Simulation summary

| compound | symmetry | case | functional | average volume per atom [A^3/atom] |
|---|---|---|---|---|
| ordered W₀.₆₂₅Mo₀.₃₇₅ | P2 | under 8 GPa pressure | EAM (force field) | 15.4 |
| Cs4PtPd | R-3m | - | GGA-PBEsol | 43.5 |